First-principles data

compound  space group  method  remark  result  expt.
Mg$_{2}$AsN$_{3}$  #36  HSE  -  computed direct gap E$_{g}$^dir 4.22 eV; computed E$_{gap}$ with SO coupling 4.10 eV  -
ZnGeAs$_{2}$  #112  HSE  -  computed direct gap E$_{g}$^dir 0.47 eV; ρ$_{calc}$ 5.25 g cm⁻³; signed distance to the hull of all other phases (positive above) 16 meV/atom  ZnGeAs2 (chalcopyrite, I-42d): band gap 1.15 eV (at Γ), density 5.32 g/cm³
Cs$_{4}$Mg$_{3}$Br$_{4}$Cl$_{6}$  #64  HSE  -  computed direct gap E$_{g}$^dir 5.88 eV; computed E$_{gap}$ with SO coupling 5.73 eV  -
CdInPSe  #160  r²SCAN  -  computed direct gap E$_{g}$^dir 0.94 eV  -
WO2  Fm-3m  HSE  -  computed direct gap E$_{g}$^dir 3.91 eV; ρ$_{calc}$ 12.04 g cm⁻³; signed distance to the hull of all other phases (positive above) 239 meV/atom  WO2 (monoclinic, P21/c): density 10.8 g/cm³ (298 K)
SmMoO$_{3}$  #63  r2SCAN+U  4f levels left out  computed direct gap E$_{g}$^dir 2.60 eV  -
Ca(OH)Br  #186  HSE  -  computed direct gap E$_{g}$^dir 5.59 eV; computed E$_{gap}$ with SO coupling 5.40 eV  -
FeZrTe  F-43m  HSEsol  -  computed direct gap E$_{g}$^dir 2.69 eV; ρ$_{calc}$ 8.61 g cm⁻³; signed distance to the hull of all other phases (positive above) 423 meV/atom  -